First-principles data

TiN(100) (clean surface), F atom (bonded to Ti of the surface; one of 3 alike) of reacted SF4 (split into FS (on Ti) and 3 × F (on Ti)), areal coverage of 0.86 per square nanometer | r2SCAN+rVV10 (remark: other products may be lower) | bond length F-Ti (to the surface) 1.79 Å | height above the adsorbate-free surface's top heavy atom 1.9 Å